{"compound": "Mo7Ti", "space_group": "P2/m", "system": "neutral Mo vacancy (V(Mo)) (site 1 of 4), 32-atom simulation cell", "method": "r2SCAN meta-GGA", "average nearest-neighbor outward relaxation at the defect site [Å]": -0.027, "maximum displacement of a host atom from its unrelaxed position [Å]": 0.095}
{"compound": "Al3AsPSb", "space_group": "C222", "system": "neutral P-on-As antisite defect (P(As)), 72-atom simulation cell", "method": "r2SCAN meta-GGA", "average nearest-neighbor outward relaxation at the defect site [Å]": -0.062, "maximum displacement of a host atom from its unrelaxed position [Å]": 0.067}
{"compound": "O6Sc2VZn", "space_group": "P1", "system": "neutral O vacancy (Vac(O)) (site 5 of 6), 30-atom simulation cell", "method": "r2SCAN meta-GGA", "average nearest-neighbor outward relaxation at the defect site [Å]": 0.203, "maximum displacement of a host atom from its unrelaxed position [Å]": 0.351}
{"compound": "Sc5SiTe5", "space_group": "P-1", "system": "neutral Te vacancy (site 1 of 3), 33-atom cell", "method": "r2SCAN meta-GGA", "average nearest-neighbor outward relaxation at the defect site [Å]": 0.275, "maximum displacement of a host atom from its unrelaxed position [Å]": 0.286}
{"compound": "Br4MoO", "space_group": "I4", "system": "neutral O vacancy (V(O)), 30-atom simulation cell", "method": "r2SCAN+rVV10", "average nearest-neighbor outward relaxation at the defect site [Å]": 0.641, "maximum displacement of a host atom from its unrelaxed position [Å]": 0.641}
{"compound": "Au3Y4Zn", "space_group": "Pmm2", "system": "neutral Y-on-Au antisite defect (Y(Au)) (site 2 of 3), 32-atom simulation cell", "method": "r2SCAN meta-GGA", "average nearest-neighbor outward relaxation at the defect site [Å]": 0.178, "maximum displacement of a host atom from its unrelaxed position [Å]": 0.331}
{"compound": "ordered GaP0.125As0.875", "space_group": "Cmm2", "system": "neutral Ga vacancy (V(Ga)) (site 3 of 4), 32-atom simulation cell", "method": "r2SCAN meta-GGA", "average nearest-neighbor outward relaxation at the defect site [Å]": -0.172, "maximum displacement of a host atom from its unrelaxed position [Å]": 0.223}
{"compound": "Al7As3Sb4", "space_group": "R3m", "system": "neutral Sb-on-As antisite defect (Sb(As)) (site 2 of 3), 42-atom simulation cell", "method": "r2SCAN meta-GGA", "average nearest-neighbor outward relaxation at the defect site [Å]": 0.138, "maximum displacement of a host atom from its unrelaxed position [Å]": 0.141}
{"compound": "IrMn8Nb3", "space_group": "P3m1", "system": "neutral Nb-on-Mn antisite defect (Nb(Mn)) (site 1 of 4), 36-atom simulation cell", "method": "r2SCAN meta-GGA", "average nearest-neighbor outward relaxation at the defect site [Å]": 0.086, "maximum displacement of a host atom from its unrelaxed position [Å]": 0.096}
{"compound": "InScO3", "space_group": "R3m", "system": "neutral Sc vacancy, 35-atom cell", "method": "r2SCAN meta-GGA", "average nearest-neighbor outward relaxation at the defect site [Å]": 0.069, "maximum displacement of a host atom from its unrelaxed position [Å]": 0.111}
{"compound": "Ba2IrO6", "space_group": "P63mc", "system": "neutral Ba vacancy (site 1 of 2), 54-atom cell", "method": "r2SCAN meta-GGA", "average nearest-neighbor outward relaxation at the defect site [Å]": 0.100, "maximum displacement of a host atom from its unrelaxed position [Å]": 0.165}
{"compound": "MgCd2Zn2O5", "space_group": "Cm", "system": "neutral Cd-on-Zn antisite, 30-atom cell", "method": "r2SCAN meta-GGA", "average nearest-neighbor outward relaxation at the defect site [Å]": 0.190, "maximum displacement of a host atom from its unrelaxed position [Å]": 0.221}
{"compound": "Al2Cu2NbTa", "space_group": "Amm2", "system": "neutral Cu vacancy (V(Cu)) (site 3 of 3), 36-atom simulation cell", "method": "r2SCAN meta-GGA", "average nearest-neighbor outward relaxation at the defect site [Å]": -0.025, "maximum displacement of a host atom from its unrelaxed position [Å]": 0.161}
{"compound": "double perovskite AlCa2NbO6", "system": "neutral O vacancy (V(O)) (site 1 of 3), 40-atom simulation cell", "method": "r2SCAN meta-GGA", "average nearest-neighbor outward relaxation at the defect site [Å]": -0.007, "maximum displacement of a host atom from its unrelaxed position [Å]": 0.076}
{"compound": "Ge2Bi2S2Te3", "space_group": "R3m", "system": "neutral S-on-Te antisite (next to 6 Bi), 36-atom cell", "method": "r2SCAN+rVV10", "average nearest-neighbor outward relaxation at the defect site [Å]": -0.138, "maximum displacement of a host atom from its unrelaxed position [Å]": 0.269}
{"compound": "C3Si5", "space_group": "I-42m", "system": "neutral C-on-Si antisite defect (C(Si)) (4-fold site), 32-atom simulation cell", "method": "r2SCAN meta-GGA", "average nearest-neighbor outward relaxation at the defect site [Å]": -0.234, "maximum displacement of a host atom from its unrelaxed position [Å]": 0.236}
{"compound": "GaAlSb2", "space_group": "C222", "system": "neutral Ga-on-Al antisite (site 2 of 2), 24-atom cell", "method": "r2SCAN meta-GGA", "average nearest-neighbor outward relaxation at the defect site [Å]": -0.009, "maximum displacement of a host atom from its unrelaxed position [Å]": 0.010}
{"compound": "As2Cs2HgK2", "space_group": "R-3m", "system": "neutral Hg-on-As antisite defect (Hg(As)), 28-atom simulation cell", "method": "r2SCAN meta-GGA", "average nearest-neighbor outward relaxation at the defect site [Å]": 0.079, "maximum displacement of a host atom from its unrelaxed position [Å]": 0.363}
{"compound": "HfPdRhSn", "space_group": "F-43m", "system": "neutral Sn vacancy (V(Sn)), 32-atom simulation cell", "method": "r2SCAN meta-GGA", "average nearest-neighbor outward relaxation at the defect site [Å]": -0.119, "maximum displacement of a host atom from its unrelaxed position [Å]": 0.213}
{"compound": "CuF6Sb", "space_group": "Fm-3m", "system": "neutral F vacancy (V(F)), 32-atom simulation cell", "method": "r2SCAN meta-GGA", "average nearest-neighbor outward relaxation at the defect site [Å]": -0.005, "maximum displacement of a host atom from its unrelaxed position [Å]": 0.285}
{"compound": "Ge11Si", "space_group": "C2", "system": "neutral Ge vacancy (V(Ge)) (site 4 of 6), 48-atom simulation cell", "method": "r2SCAN meta-GGA", "average nearest-neighbor outward relaxation at the defect site [Å]": -0.389, "maximum displacement of a host atom from its unrelaxed position [Å]": 0.426}
{"compound": "HfTiMo2N2", "space_group": "Pm", "system": "neutral Mo vacancy (site 1 of 2), 24-atom cell", "method": "r2SCAN meta-GGA", "average nearest-neighbor outward relaxation at the defect site [Å]": 0.117, "maximum displacement of a host atom from its unrelaxed position [Å]": 0.160}
{"compound": "Ga3Ni4SiY2", "space_group": "P-4m2", "system": "neutral Ni-on-Ga antisite defect (Ni(Ga)) (4-fold site), 30-atom simulation cell", "method": "r2SCAN meta-GGA", "average nearest-neighbor outward relaxation at the defect site [Å]": -0.026, "maximum displacement of a host atom from its unrelaxed position [Å]": 0.188}
{"compound": "SrGaBi", "space_group": "Pnma", "system": "neutral Ga-on-Bi antisite, 24-atom cell", "method": "r2SCAN meta-GGA", "average nearest-neighbor outward relaxation at the defect site [Å]": -0.127, "maximum displacement of a host atom from its unrelaxed position [Å]": 0.409}